[optB88-vdW//rev-vdW-DF2] the reaction RhCl(PF3)2* → RhCl(PF3)* + PF3* on Si-terminated MnP-type RhSi(011) (axes b < a < c) (remark: the same calculation in rev-vdW-DF2 missed its lab check; it probably has a faster way to split): activation barrier from the adsorbed reactant = 0.77 eV, energy of the transition state relative to the gas-phase reactant = -3.11 eV
[r²SCAN+rVV10] Ce-doped polar orthorhombic Hf₀.₅Zr₀.₅O₂ (Pca2₁) with Ce on 6.25% of cation sites, biaxially strained (+1%) (111) film, single Hf₁₅Zr₁₅Ce₂O₆₄ SQS, coherent polarization reversal through the tetragonal structure (remark: this method missed its lab check; real films switch at far lower fields): intrinsic coercive field from the path's steepest slope (forward) = 11.6 MV/cm, intrinsic coercive field from the path's steepest slope (backward) = 11.3 MV/cm
[RPBE//r²SCAN+rVV10] initially clean Ru(10-10) after adsorption of 26.2 O atoms per nm², reaction 1/2 O2(g) → O(surface), 0.92 nm² surface cell (remark: r2SCAN+rVV10 missed its lab check; a rebuilt layer, which a real surface needn't reach; r2SCAN+rVV10's magnetism here may be an artefact): mean reaction energy (from zero up to this coverage) = -1.26 eV, mean reaction energy (from 17.4 per nm² up to this coverage) = -0.61 eV
[DFT-LDA] antipolar orthorhombic Pbca ZrO₂ with cation fractions of 3.12% calcium and 6.25% tantalum, fully relaxed Zr₂₉Ta₂CaO₆₄ supercell, one special quasi-random structure (remark: not checked against measurements): energy relative to the polar Pca21 phase = -13.8 meV per formula unit
[optB86b-vdW on r²SCAN geometries] cubic zirconium nitride in Fm-3m, no. 225, zirconium vacancy migration, self-diffusion, rich conditions limited only by precipitation of the pure elements or spontaneous vacancies, not by secondary compounds (remark: the same calculation in r2SCAN missed its lab check; diffusion in real samples may be far faster): activation energy of diffusion with equilibrium vacancies (Zr-rich) = 7.32 eV, activation energy of diffusion with equilibrium vacancies (N-rich) = 4.50 eV
[PBEsol ΔSCF on r²SCAN geometries] 2H-tungsten disulfide in P6₃/mmc, no. 194, V_{W}–V_{W} complex, 2H polytype, at the measured lattice, charge 0, atom: W with 7 S at 2.39 to 2.83 Å, 2.8 Å from the defect (remark: such values missed their lab check, which had only other elements): core-level W 4f binding-energy shift (relative to the perfect crystal) = 0.26 eV
[LAK on r²SCAN geometries] amorphous InGaZnO4 of low density (4.75 g/cm³), O atom (bonded to 3 In; 3.28 Å from the defect) at an O vacancy holding one H (charge -1; as H on metal; the missing O was bonded to 2 In and 1 Ga; nearest metals Ga at 1.7 Å, In at 2.6 Å, Ga at 3.2 Å, Zn at 3.3 Å and In at 3.5 Å) (remark: such values missed their lab check; a learned potential made the glass; it may ionize in a larger cell; metals trap two of the electrons, and in HSE06 such forms are almost never as stable as charge +1): quadrupole coupling C_Q of ¹⁷O = 3.58 MHz
[r2SCAN meta-GGA] amorphous indium gallium zinc oxide with an atomic ratio of In:Ga:Zn = 3:1:2, O atom (bonded to 3 In; 3.76 Å from the defect) at interstitial H (charge -1; as a hydroxyl; nearest metals Ga at 2.4 Å, In at 2.6 Å, In at 2.7 Å, Zn at 3.3 Å and In at 3.6 Å) (remark: such values missed their lab check; a learned potential made the glass; it may ionize in a larger cell; metals trap two of the electrons, and in HSE06 such forms are almost never as stable as charge +1): quadrupole coupling C_Q of ¹⁷O = 5.82 MHz, field-gradient asymmetry η = 0.52